r²SCAN run on ErCuAl (P-62m, #189) finished: width of the energy range where the principal components of Re ε differ in sign = 0.00 eV, mean ε2 over 800–2500 nm (interband only, no Drude term) = 32
r²SCAN run on ErPdGa2 (Cmcm, #63) finished: width of the energy range where the principal components of Re ε differ in sign = 0.00 eV, mean ε2 over 800–2500 nm (interband only, no Drude term) = 28
r2SCAN+rVV10 run on La3ZnN (P4/mbm) finished: width of the energy range where the principal components of Re ε differ in sign = 0.00 eV, mean ε2 over 800–2500 nm (interband only, no Drude term) = 30
r²SCAN run on LaNiAgSi2 (P4/nmm, #129) finished: width of the energy range where the principal components of Re ε differ in sign = 0.00 eV, mean ε2 over 800–2500 nm (interband only, no Drude term) = 24
r²SCAN run on YAl4 (Imma) finished: width of the energy range where the principal components of Re ε differ in sign = 0.00 eV, mean ε2 over 800–2500 nm (interband only, no Drude term) = 54
r²SCAN run on BaNi3Al2 (P6/mmm) finished: width of the energy range where the principal components of Re ε differ in sign = 0.00 eV, mean ε2 over 800–2500 nm (interband only, no Drude term) = 40
r²SCAN run on Sc3NiIr2 (Cmmm, #65) finished: width of the energy range where the principal components of Re ε differ in sign = 0.00 eV, mean ε2 over 800–2500 nm (interband only, no Drude term) = 38
r²SCAN run on HfNi2B2 (I4/mmm, #139) finished: width of the energy range where the principal components of Re ε differ in sign = 0.00 eV, mean ε2 over 800–2500 nm (interband only, no Drude term) = 45
r²SCAN run on Mg6IrPt5 (Cmmm, #65) finished: width of the energy range where the principal components of Re ε differ in sign = 0.00 eV, mean ε2 over 800–2500 nm (interband only, no Drude term) = 28
r²SCAN run on Ca8RhIn2 (C2/m, #12) finished: width of the energy range where the principal components of Re ε differ in sign = 0.00 eV, mean ε2 over 800–2500 nm (interband only, no Drude term) = 29
r²SCAN run on SrNi2BiSb (P21/m) finished: width of the energy range where the principal components of Re ε differ in sign = 0.00 eV, mean ε2 over 800–2500 nm (interband only, no Drude term) = 30
r²SCAN run on TiNiAl (P-62m) finished: width of the energy range where the principal components of Re ε differ in sign = 0.13 eV, mean ε2 over 800–2500 nm (interband only, no Drude term) = 38
r²SCAN run on YPdAuZn (R3m) finished: width of the energy range where the principal components of Re ε differ in sign = 0.00 eV, mean ε2 over 800–2500 nm (interband only, no Drude term) = 29
r²SCAN run on Sc5BSe4 (I4/m, #87) finished: width of the energy range where the principal components of Re ε differ in sign = 0.00 eV, mean ε2 over 800–2500 nm (interband only, no Drude term) = 3.7
r²SCAN run on Pt2RhIn (I-4m2, #119) finished: width of the energy range where the principal components of Re ε differ in sign = 0.00 eV, mean ε2 over 800–2500 nm (interband only, no Drude term) = 37
r²SCAN run on Ca6Au5 (Immm, #71) finished: width of the energy range where the principal components of Re ε differ in sign = 0.00 eV, mean ε2 over 800–2500 nm (interband only, no Drude term) = 35
r²SCAN run on Sr2Ga3Al (Fmmm, #69) finished: width of the energy range where the principal components of Re ε differ in sign = 0.00 eV, mean ε2 over 800–2500 nm (interband only, no Drude term) = 16
r²SCAN run on Mg5Zn (Amm2, #38) finished: width of the energy range where the principal components of Re ε differ in sign = 0.00 eV, mean ε2 over 800–2500 nm (interband only, no Drude term) = 85
r²SCAN run on SrNiIrP2 (I-4m2, #119) finished: width of the energy range where the principal components of Re ε differ in sign = 0.00 eV, mean ε2 over 800–2500 nm (interband only, no Drude term) = 24
r2SCAN+rVV10 run on LaAcTh2As4 (P2/m) finished: width of the energy range where the principal components of Re ε differ in sign = 0.00 eV, mean ε2 over 800–2500 nm (interband only, no Drude term) = 0.79
r²SCAN run on La3Cu4Ag2 (C2/m) finished: width of the energy range where the principal components of Re ε differ in sign = 0.00 eV, mean ε2 over 800–2500 nm (interband only, no Drude term) = 43
r²SCAN run on AgAu5Sb6 (C2/m, #12) finished: width of the energy range where the principal components of Re ε differ in sign = 0.00 eV, mean ε2 over 800–2500 nm (interband only, no Drude term) = 46
r²SCAN run on LaNi3CuZn (P2/m, #10) finished: width of the energy range where the principal components of Re ε differ in sign = 0.00 eV, mean ε2 over 800–2500 nm (interband only, no Drude term) = 57
r²SCAN run on Ta4Mo3 (C2/m, #12) finished: width of the energy range where the principal components of Re ε differ in sign = 0.00 eV, mean ε2 over 800–2500 nm (interband only, no Drude term) = 37